Calculated properties

compound & symmetry & system & theory & result & observed \\
\hline
tetragonal AgInSe2 & - & - & HSE06 & electron Fermi-surface complexity factor calculated with the HSE06 hybrid functional 0.9; minimum eigenvalue of the electron effective mass tensor at the HSE06 level 0.10 mₑ; maximum eigenvalue of the electron effective mass tensor at the HSE06 level 0.11 mₑ; smallest HSE06-calculated vertical energy difference between the electron band and the next band near the CB edge 2.36 eV; assured Nv*K* for electrons (HSE06) 0.9; assured electron DOS mass mde calculated with the HSE06 hybrid functional 0.10 mₑ & - \\
Au2InGa & Pmmn & - & r2SCAN & calculated band gap Eg 0.00 eV & - \\
Ag2S4SnZn & I-4 & - & HSE06 & calculated band gap Eg 1.64 eV & - \\
HfGa4C4 & P-3m1 & - & r2SCAN & theoretical density 7.59 g/cm3; energy above the convex hull of competing phases 351 meV/atom; cohesive energy of the solid 5.24 eV/atom; D(EF) 0.10 per eV per atom & - \\
ClSSc & Pmmn & - & r2SCAN+rVV10 & formation energy from the elements -2.35 eV/atom & - \\
BBi3O9Te & P63 & gap: own & r2SCAN, with independent particles & highest principal refractive index n_max (λ → ∞) 2.23; single-oscillator energy E0 6.7 eV & - \\
Na2Ti6O13 & C2/m & - & r2SCAN & calculated smallest valence-to-conduction band separation at the same k-point 3.46 eV & band gap 3.5 eV (powder) \\
Ru2Tc & Cmcm & - & r2SCAN & rms Fermi velocity 5.85 10⁵ m/s; ħω_p,a 6.73 eV; intraband plasma frequency for b-axis polarisation 6.96 eV; unscreened plasma frequency along c 7.79 eV & - \\